First-principles data

Task: estimate the r²SCAN with HSE06 band edges result for the point defect C_O in β-lithium orthotantalate (8f site, fractional coordinates 0.17, 0.38, 0.86).
Answer: unpaired electrons (charge +4) 0.00, unpaired electrons (charge 0) 0.00, unpaired electrons (charge -1) 1 and unpaired electrons (charge -2) 0.00

Task: estimate the r²SCAN with HSE06 band edges result for antisite vanadium on the cadmium sublattice in brannerite cadmium metavanadate (remark: further charges may be stable).
Answer: unpaired electrons (charge +3) 0.00, unpaired electrons (charge +1) 2 and unpaired electrons (charge 0) 3

Task: estimate the r²SCAN with HSE06 band edges result for the point defect Mg_Si in diamond cubic silicon [Fd-3m, No. 227] (remark: further charges may be stable).
Answer: unpaired electrons (charge 0) 2, unpaired electrons (charge -1) 1 and unpaired electrons (charge -2) 0.00

Q: What does r²SCAN with HSE06 band edges give for C on Al's site in α-Al2O3 [R-3c]?
A: The unpaired electrons (charge +1) is 0.00, the unpaired electrons (charge 0) is 1, the unpaired electrons (charge -1) is 0.00, the unpaired electrons (charge -2) is 1 and the unpaired electrons (charge -3) is 0.00.

Q: What does r²SCAN with HSE06 band edges give for the point defect Mg_In in AgZn3InS5 [P1, No. 1] (Wyckoff position 1a (0.5, 0.74, 0.2)) (remark: further charges may be stable)?
A: The unpaired electrons (charge 0) is 1 and the unpaired electrons (charge -1) is 0.00.

Task: estimate the r²SCAN with HSE06 band edges result for the point defect Sr_Ag in AgIr(SO4)2 [C2/m, No. 12] (remark: further charges may be stable).
Answer: unpaired electrons (charge +1) 0.00 and unpaired electrons (charge 0) 1

Task: estimate the r²SCAN with HSE06 band edges result for the point defect H_i in KTP-type potassium germanyl phosphate.
Answer: unpaired electrons (charge +1) 0.00, unpaired electrons (charge 0) 1 and unpaired electrons (charge -1) 0.00

Q: What does r²SCAN with HSE06 band edges give for the point defect H_i in Sr3WO6 (tristrontium tungstate) [P2_1/c, No. 14] (remark: further charges may be stable)?
A: The unpaired electrons (charge +1) is 0.00 and the unpaired electrons (charge 0) is 1.